Calculated properties

crystal, symmetry, functional, result
Sc4PBr6, Pbam, r2SCAN+rVV10, mean Bader charge (Sc) 1.66 e; mean Bader charge (P) -2.19 e; mean Bader charge (Br) -0.74 e
MnFe6Si, Cmmm, r2SCAN, mean Bader charge (Mn) 0.43 e; mean Bader charge (Fe) -0.02 e; mean Bader charge (Si) -0.32 e